Mg2CdBN3 (P63/mmc) / PET-OMat-S (machine-learned potential) / second-order elastic constant C44 24.85 GPa / Hill-averaged Poisson ratio 0.357 / isotropic aggregate V_P 6.120 km/s / S-wave velocity of the polycrystalline material 2.887 km/s / elastic Debye temperature θ_D 401.3 K
TlK2InCl4 (P2/m) / DFT (LDA) / formation energy per atom -1.53 eV per atom
tetragonal Ga2AlP2As (I-4m2), at p = 4 GPa / GFN1-xTB (tight binding) / cell volume per atom 21.3 Å³/atom
hexagonal Zr6PtAl2 (P-62m) / PET-OMAD-S (machine-learned potential) / second-order elastic constant C44 52.47 GPa / Hill-averaged Poisson ratio 0.304 / isotropic aggregate V_P 4.756 km/s / S-wave velocity of the polycrystalline material 2.526 km/s / elastic Debye temperature θ_D 307.8 K
tetragonal Nb2Ni2GeSi (P4mm) / DFT-r2SCAN / cell volume per atom 13.9 Å³/atom
tetragonal Al5P4As (I-4), at p = 1.5 GPa / DFT-r2SCAN / cell volume per atom 20.6 Å³/atom
rhombohedral IrNiSi4 (R-3m) / DFT-PBEsol (remark: without LO-TO splitting) / top zone-centre optical mode 385 cm-1
tetragonal Ga3Al2N5 (I-4m2), at p = 4 GPa / DFT-r2SCAN / change in cell volume -1.872 %
Al4NP2As (Pmm2), -0.5% uniaxial strain along [001] / DFT-PBEsol / total energy per atom referenced to zero strain 0.100 meV per atom / longitudinal stress in uniaxial tension (+) or compression (−) -0.343 GPa
MnSi2 (Fm-3m) / DFT-PBEsol / density of states within about 0.2 eV of the Fermi energy 0.811 states/eV per atom / average v_F 4.097 10⁵ m/s / spin polarization near the Fermi level -25.17 % / largest atomic spin magnetic moment 1.348 μ_B
PbTiO3 (P21/m) / PET-OMAD-S (machine-learned potential) / lowest optical phonon frequency at Γ (imaginary shown as negative) -109.2 cm-1
orthorhombic LiRh2Ge (Immm) / DFT-r2SCAN / cell volume per atom 12.6 Å³/atom